Simulation summary

Crystal & Space group & Method & Remark & Result \\
\hline
BiSb$_3$S$_6$ & C2/c, No. 15 & PBEsol & doubtful: the cells may differ in a second way, such as a distortion that only some of them made, so their differences needn't come from the stated change & ⟨d$_{NN}$⟩ (S site, 6-fold coordination) 2.916 Å \\
Nb$_2$V$_3$Fe & R$\bar{3}$m, No. 166 & SevenNet-0 (machine-learned potential) & - & isotropic shear modulus μ (Hill approximation) 42.34 GPa; Hill-averaged Young's modulus 118.2 GPa; C$_{11}$ 252.1 GPa; C$_{12}$ 162.9 GPa; C$_{13}$ 158.5 GPa; C$_{33}$ 237.8 GPa \\